DFT results

## ordered Au<sub>2</sub>Sn<sub>0.5</sub>Si<sub>0.5</sub>Bi<sub>2</sub> [Pm]
PBEsol+D3 results
remark: doubtful: it includes the strain energy of another functional's geometry
energy of mixing from Au2SnBi2 and Au2SiBi2 in the P21/m structure: 16.44 meV/atom